A 2D form of B₂NAs in C2 (number of layers: 2) was studied in HSE06@PBE, where its ionization potential equals 5.82 eV.
Within HISS, K₂MnI₅(100) in I4mm (4.2 Å thick) is found to have an ionization potential of 6.75 eV.
ordered Sc₀.₅Al₀.₅N(001) in P4/nmm (8.4 Å thick) was studied in optB88-vdW, where its ionization potential equals 3.42 eV.
Within HISS, the (110) surface of Al2NP in Pmc21 (15.1 Å film) is found to have an ionization potential of 5.96 eV.
A 2D form of SnPS₃ in R3̄ (number of layers: 2) was studied in HSEsol, where its ionization potential equals 6.16 eV.
Within r2SCAN, CaNbO₄(110) in P1̄ (7.5 Å thick) is found to have an ionization potential of 6.13 eV.
The (010) surface of P4N6O in Pnnm (10.3 Å film) was studied in HISS, where its ionization potential equals 8.00 eV.
Within HSE06, the (100) surface of Hg2Zn3Se5 in Imm2 (6.2 Å film) is found to have an ionization potential of 6.09 eV.
Se replacing Te (site 2 of 3) in a sheet of ordered MoS₀.₅Te₁.₅ (site fraction 1/18) was studied in PBEsol (remark: doubtful), where its ionization potential equals 5.23 eV.
Within optB86b-vdW, Rb₃RhH₆(110) in Fm3̄m (6.1 Å thick) is found to have an ionization potential of 3.25 eV.
Within mTASK, In₂SnTeO₈(010) in Cmmm (10.5 Å thick) is found to have an ionization potential of 7.47 eV.
Within r2SCAN+rVV10, MgPb₃S₂Se₂(101̄0) in R3̄m (4.7 Å thick) is found to have an ionization potential of 5.03 eV.
Within rev-vdW-DF2, CsIBr₂(112̄0) in R3̄m (6.4 Å thick) is found to have an ionization potential of 6.36 eV.
Within rVV10, a 2D form of SiSbTe₃ in R3̄ (1L) is found to have an ionization potential of 5.19 eV.
Within r2SCAN, BaZnOS(100) in Pca2₁ (6.2 Å thick) is found to have an ionization potential of 4.22 eV.
CsAu₂F₇(001) in C2/c (6.3 Å thick) was studied in HSE06, where its ionization potential equals 9.23 eV.
A (110) slab of PbZrF₆ (roughly 9 Å in thickness, outermost F sites occupied by Br) was studied in WC, where its ionization potential equals 7.13 eV.
A (100) slab of MgSnN₂ (~9 Å slab cut parallel to {10-10} of the hexagonal parent structure, with Pb occupying the outermost Sn sites) was studied in PBEsol, where its ionization potential equals 4.77 eV.
Within r2SCAN, a 2D form of Pd₃NiSe₈ in C2/m (1L) is found to have an ionization potential of 5.54 eV.
Within LDA, the (11-20) surface of CdAl4As4Se in R3m (8.1 Å film) is found to have an ionization potential of 5.65 eV.
Within r2SCAN, the (100) surface of Sr4PbS5 in I4/mmm (8.4 Å film) is found to have an ionization potential of 4.45 eV.
The (110) surface of KAgC2 in P4/mmm (6.0 Å film) was studied in r2SCAN+rVV10, where its ionization potential equals 5.25 eV.
The (11-20) surface of RbNbCl6 in R-3m (9.6 Å film) was studied in r2SCAN+rVV10, where its ionization potential equals 7.65 eV.
CdZn₄Se₃Te₂(010) in Imm2 (4.2 Å thick) was studied in HSE06, where its ionization potential equals 5.60 eV.